DFT results

RPBE+D3 gives the trigonal barium disilicide(11$\bar{2}$0) surface [#164] (slab thickness = 8.1 Å) a density of states within about 0.2 eV of the Fermi level of 0.387 states/eV per atom.
rSCAN gives Hf$_{3}$Zr$_{2}$S$_{10}$ [#12] a theoretical smallest direct gap of 1.195 eV.
LDA gives a neutral aluminum monovacancy (next to 3 N) in GaAlNP [#156] (simulation box of 36 atoms) (remark: doubtful) a net spin moment of the cell of 0.000 μB and a largest spin moment on one atom of 0.000 μB.
PBE predicts that the (11-20) surface of Al2GaP2As [P3m1] (3.9 Å film) has an electron affinity of 3.71 eV.
r²SCAN+D3(BJ) gives the Ga$_{3}$PAs$_{2}$(11$\bar{2}$0) surface [#156] (slab thickness = 3.9 Å) an ionization energy of 5.60 eV.
PBE gives SiGe$_{3}$ [#9] a volume of 20.9 Å³/atom.
r²SCAN gives the Nb$_{2}$VCN$_{2}$(1 1 0) surface [#139] (slab thickness = 8.6 Å) a mean distance to the nearest neighbour of 2.089 Å, a distance between the film's outermost nuclei of 6.861 Å and a shortest distance between two atoms of 2.048 Å.
PBEsol gives the ZrSiC$_{2}$(11$\bar{2}$0) surface [#160] (slab thickness = 6.6 Å) (remark: doubtful: it includes the strain energy of another functional's geometry) a surface energy of 1.65 J/m2.
PBEsol predicts that the RuPt(1 0 0) surface [#31] (slab thickness = 4.1 Å) has a density of states within about 0.2 eV of the Fermi level of 1.771 states/eV per atom.
PBE+D3(BJ) gives a 2D sheet of WSSe [#8] (2-layer) (remark: doubtful) an electron affinity of 3.81 eV.
PET-OMat-S (machine-learned potential) predicts that HfZrWN3 [Imm2] has a volume of 11.3 Å³/atom.
r²SCAN+rVV10 gives RhNiAl$_{2}$ [#123] a density of states within about 0.2 eV of the Fermi level of 0.405 states/eV per atom and a mean Fermi velocity of 4.715 10⁵ m/s.